Simulation summary

tetragonal Mn3CaO4 (I-42m)
functional: r²SCAN
bulk modulus: 108 GPa

triclinic PbCaSb2O8 (P-1)
functional: r²SCAN
bulk modulus: 159 GPa

tetragonal AlZnPt2 (I4/mmm)
functional: r²SCAN
bulk modulus: 205 GPa

orthorhombic Os3CuO8 (Cmmm)
functional: r2SCAN+U
bulk modulus: 239 GPa

orthorhombic MnMgKF6 (Cccm)
functional: r2SCAN+U
bulk modulus: 74 GPa

CdGaBiSe (P3m1)
functional: r2SCAN+D4
bulk modulus: 47 GPa

CuMgCdInSe4 (Pc)
functional: r2SCAN+rVV10
bulk modulus: 57 GPa

PbCu2O3 (C2/c)
functional: r2SCAN+U
bulk modulus: 90 GPa